{"formula": "YAuBi2 intermetallic", "sg": "C2/m, No. 12", "xc": "r2SCAN+SOC", "average DOS within approximately ±0.4 eV of the Fermi level [states/eV per atom]": 0.353}
{"formula": "NaBaAgSnSe4", "sg": "I-4, No. 82", "xc": "PBEsol", "ΔHf [eV per atom]": -0.91}
{"formula": "LaNiAl intermetallic", "sg": "P2_1/c, No. 14", "case": "gallium substituting for aluminum (Ga_Al), 1 in 8", "xc": "AM05", "average DOS within approximately ±0.4 eV of the Fermi level [states/eV per atom]": 0.610}
{"formula": "Zr4CoPd", "sg": "P4/mcc", "case": "(110) surface, 9.1 Å film", "xc": "PBEsol", "average DOS within approximately ±0.2 eV of the Fermi level [states/eV per atom]": 1.102}
{"formula": "Cs2Lu2Bi2S (cesium lutetium bismuth sulfide)", "sg": "I4/mmm, No. 139", "case": "neutral bismuth monovacancy (V_Bi), 35-atom cell", "xc": "AM05", "average DOS within approximately ±0.4 eV of the Fermi level [states/eV per atom]": 0.197}
{"formula": "Hf5ZrC4N2", "sg": "P3m1, No. 156", "case": "phosphorus substituting for carbon (P_C) (site 1 of 4), 1 in 16", "xc": "r2SCAN", "substitution energy E_sub [eV]": 1.79}
{"formula": "triclinic BiTaO4", "case": "hafnium substituting for bismuth (Hf_Bi) (site 2 of 2), 1 in 4", "xc": "r2SCAN", "total magnetization of the cell [Bohr magnetons]": 1, "maximum local spin moment [Bohr magnetons]": 0.165}
{"formula": "ScCuIn intermetallic", "sg": "P6_3/mmc, No. 194", "case": "neutral scandium self-interstitial (Sc_i), 36-atom cell, from the pure elements", "xc": "LDA", "remark": "doubtful: it includes the strain energy of another functional's geometry", "ΔEf [eV]": 0.32}
{"formula": "RbCrSe2 (rubidium chromium selenide)", "sg": "R3m, No. 160", "case": "(11-20) slab, 3.8 Å film", "xc": "SCAN+rVV10", "maximum local spin moment [Bohr magnetons]": 3.240}
{"formula": "Sn2GeSi5", "sg": "P3m1", "case": "Ga substituting for Ge (site 2 of 2), 1 in 6", "xc": "r2SCAN-L", "remark": "doubtful: it includes the strain energy of another functional's geometry", "substitution energy E_sub [eV]": 0.08}
{"formula": "MgHf2C", "sg": "R3m", "xc": "HISS", "average DOS within approximately ±0.2 eV of the Fermi level [states/eV per atom]": 0.416, "mean carrier speed at the Fermi energy [10⁵ m/s]": 5.151}
{"formula": "NiCo2Se4 (nickel cobalt selenide)", "sg": "I4_1/amd, No. 141", "case": "antimony substituting for selenium (Sb_Se), 1 in 16", "xc": "PET-MAD-S 1.6 (machine-learned potential)", "substitution energy E_sub [eV]": 0.91}
{"formula": "Ge6Si3C", "sg": "Cm, No. 8", "case": "bismuth substituting for germanium (Bi_Ge) (site 3 of 6), 1 in 18", "xc": "r2SCAN+SOC", "remark": "doubtful: it includes the strain energy of another functional's geometry", "substitution energy E_sub [eV]": 2.07}
{"formula": "SrMnNiGe2 (strontium manganese nickel germanide)", "sg": "I-4m2, No. 119", "xc": "HSE12s", "calculated band gap Eg [eV]": 0.00}
{"formula": "NbWMo2Si8", "sg": "I4/mmm", "case": "neutral W-on-Mo antisite, 24-atom cell, from the pure elements", "xc": "PBEsol", "ΔEf [eV]": 0.43}
{"formula": "Hf6TiC5N2", "sg": "Cm, No. 8", "case": "neutral carbon monovacancy (V_C) (site 1 of 5), 42-atom cell, from the pure elements", "xc": "r2SCAN", "ΔEf [eV]": 1.56}
{"formula": "RhCo3", "sg": "P63/mmc", "case": "(0001) surface, 6.1 Å film", "xc": "r2SCAN", "surface energy σ [J/m2]": 2.17}
{"formula": "KAs4O6Br", "sg": "P6/mmm, No. 191", "case": "tin substituting for arsenic (Sn_As), 1 in 12", "xc": "SCAN", "total magnetization of the cell [Bohr magnetons]": 1, "maximum local spin moment [Bohr magnetons]": 0.339}
{"formula": "NiTaO4", "sg": "I41md", "case": "(110) surface, 7.0 Å film", "xc": "HSE06", "average nearest-neighbor distance [Å]": 1.875, "geometric slab thickness excluding atomic radii [Å]": 6.659, "closest atom–atom distance [Å]": 1.851}
{"formula": "TiCrP8 (titanium chromium phosphide)", "sg": "C2, No. 5", "xc": "r2SCAN", "remark": "doubtful", "ΔHf [eV per atom]": -0.39}
{"formula": "MgCuAs", "sg": "P63mc", "xc": "PBEsol", "bulk elastic modulus [GPa]": 87}
{"formula": "YGeS", "sg": "I4/mmm, No. 139", "case": "(100) slab, 7.5 Å film", "xc": "HISS", "calculated band gap Eg [eV]": 0.00}
{"formula": "Y3Pd2 intermetallic", "sg": "P4/mbm, No. 127", "case": "(100) slab, 7.7 Å film", "xc": "HISS", "workfunction [eV]": 3.14}
{"formula": "Sc6Sb3AsSe2", "sg": "C2/m, No. 12", "case": "neutral selenium antisite on the scandium site (Se_Sc) (site 1 of 2), 36-atom cell", "xc": "r2SCAN", "average outward breathing displacement of the defect's nearest neighbours [Å]": 0.185, "largest host-atom relaxation distance [Å]": 0.462}
{"formula": "InClBr2", "sg": "C2, No. 5", "case": "freestanding sheet, 3 layers", "xc": "HSEsol", "ionisation energy [eV]": 8.26}
{"formula": "LiMgFeO3 (lithium magnesium iron oxide)", "sg": "C2, No. 5", "case": "neutral lithium monovacancy (V_Li), 36-atom cell", "xc": "mBEEF", "total magnetization of the cell [Bohr magnetons]": 1, "maximum local spin moment [Bohr magnetons]": 4.045}
{"formula": "ordered Hf0.5Zr0.5O2", "sg": "I4_1/a, No. 88", "case": "neutral oxygen monovacancy (V_O), 24-atom cell, from the pure elements", "xc": "PBEsol", "ΔEf [eV]": 6.11}
{"formula": "TaB2 (tantalum boride)", "sg": "I4_1/amd, No. 141", "case": "(100) slab, 9.5 Å film", "xc": "PET-MAD-S 1.6 (machine-learned potential)", "surface energy σ [J/m2]": 2.59}
{"formula": "SrCu3O4 (strontium copper oxide)", "sg": "Pm-3n, No. 223", "case": "antimony substituting for copper (Sb_Cu), 1 in 12", "xc": "BEEF-vdW", "substitution energy E_sub [eV]": -0.75}
{"formula": "TaW5 intermetallic", "sg": "C2/m, No. 12", "case": "(100) slab, 4.8 Å film", "xc": "HSE12s", "calculated band gap Eg [eV]": 0.00}
{"formula": "Ti5PdSb2 (titanium palladium antimonide)", "sg": "I4/mcm, No. 140", "case": "(100) slab, 10.4 Å film", "xc": "PBEsol", "surface energy σ [J/m2]": 1.62}
{"formula": "Hf2ZnN (hafnium zinc nitride)", "case": "(11-20) thin film, about 10 Å thick (on the ordered crystal's own axes), with Mn for the outermost Zn", "xc": "HSE06", "net spin moment [Bohr magnetons per atom]": 0.39}